DFT (r2SCAN) predicts that an O atom (bonded to 1 Ga and 2 Zn; 3.78 Å from the defect) at two interstitial H from a split H2 (charge 0; as one H on metal and a hydroxyl; the metals nearest to either H are Zn at 1.6 Å, Ga at 2.4 Å, Zn at 2.5 Å, Ga at 2.6 Å and Zn at 2.7 Å) in amorphous InGaZnO4 of low density (5.53 g/cm³) (remark: not checked against measurements; a learned potential made the glass; with the core hole its sign may differ) has an initial-state ΔBE(O 1s) vs. the O mean in the defect-free film of 0.01 eV and an O 1s BE shift (initial state only, same atom, defective minus pristine) of 0.11 eV.
HSE06 on r²SCAN geometries predicts that an O atom (bonded to 4 In at 2.07 to 2.37 Å) in amorphous mixed oxide of indium, gallium and zinc in the atomic proportions 4:1:1 (pristine structure from quench run 7) (remark: such values missed their lab check; a learned potential made the glass) has a C_Q(¹⁷O) of 3.19 MHz.
hybrid DFT (HSE06) predicts that the point defect Rh_Zr in monoclinic zirconium(IV) oxide (charge -2, spin 1/2, about C1 symmetry, nucleus: Zr with 7 O at 1.98 to 2.27 Å, 3.26 Å from the atom with the most spin) (remark: hardly checked against measurements for such a metal; this charge is never the stable one; the isotropic part lacks core polarization) has an anisotropic component (A∥ − A_iso)/2 of the ⁹¹Zr hyperfine tensor of 0.32 MHz.
hybrid DFT (HSE06) gives Ca on Al's site next to interstitial H in α-Al2O3 in R-3c (in its lowest form at each charge) (remark: the supercell may bias an open shell's anisotropy; not checked against measurements) a change in defect formation energy at -1.5% volumetric strain under hydrostatic deformation, charge state +1, Fermi level at the VBM of 349 meV, a change in defect formation energy at +1.5% volumetric strain under hydrostatic deformation, charge state +1, Fermi level at the VBM of -347 meV, an E_form(ε_biax = -2%) − E_form(ε_biax = 0), (001) plane, q = +1, EF = EV of 857 meV, an E_form(ε_biax = +2%) − E_form(ε_biax = 0), (001) plane, q = +1, EF = EV of -638 meV, a strain-induced shift in formation energy for the lowest-energy defect orientation, uniaxial stress along [100], -1% strain, q = +1, EF = E_VBM of 103 meV and a strain-induced shift in formation energy for the lowest-energy defect orientation, uniaxial stress along [100], +1% strain, q = +1, EF = E_VBM of -149 meV.
optB88-vdW//rev-vdW-DF2 predicts that the reaction Ir(cod)Cp(g) + 1/2 CH3OH(g) → Ir(s) + cod(g) + CpH(g) + 1/2 HCHO(g) (cod: 1,5-cyclooctadiene) (remark: this method missed its lab check, putting depositions too far uphill) has a reaction energy without zero-point or thermal corrections of 0.33 eV, a reaction free energy at 200 °C with each gas at 1 bar of -0.68 eV, a reaction free energy at 300 °C with each gas at 1 bar of -0.87 eV and a reaction free energy at 400 °C with each gas at 1 bar of -1.06 eV.
r²SCAN+rVV10 predicts that polar Pca21 HfO₂ containing 12.5 La atoms per 100 cation sites and 3.12 compensating vacancies per 100 O sites (dopants successively filling adjacent cation sheets normal to [001]) (relaxed lattice, Hf₂₈La₄O₆₂ simulation cell) (remark: not checked against measurements; the polar phase is strongly distorted) has a ⟨ε∞⟩ of 4.68.
RPBE on rescaled r²SCAN geometries predicts that an isolated 2.23 nm thick (0001) slab of rhenium in P6₃/mmc (conduction along [11̄00] at 300 K, 10 atomic planes thick) (remark: not checked against measurements) has a ballistic conductance per width G/W at -0.2 eV relative to the Fermi level of 37.7 G₀/nm, a ballistic conductance per width G/W at -0.1 eV relative to the Fermi level of 33.4 G₀/nm, a ballistic conductance per width G/W at +0.1 eV relative to the Fermi level of 29.0 G₀/nm and a ballistic conductance per width G/W at +0.2 eV relative to the Fermi level of 27.9 G₀/nm.
binary-encounter-Bethe (BEB) theory on G0W0 levels//ωB97X-D3(BJ) gives gaseous C7F8 (name: octafluorotoluene) (remark: not checked against measurements) an electron collisional ionisation rate coefficient in a Maxwellian plasma with kT_e = 2 eV of 1.6e-16 m³/s, an electron collisional ionisation rate coefficient in a Maxwellian plasma with kT_e = 3 eV of 1.6e-15 m³/s, an electron collisional ionisation rate coefficient in a Maxwellian plasma with kT_e = 5 eV of 1.3e-14 m³/s and an electron collisional ionisation rate coefficient in a Maxwellian plasma with kT_e = 10 eV of 8.9e-14 m³/s.